r²SCAN run on In5Ru6W (space group Cmmm) finished: average volume per atom = 16.1 A^3/atom
r²SCAN+rVV10 run on GeScTe3 (space group R-3) finished: average volume per atom = 31.0 A^3/atom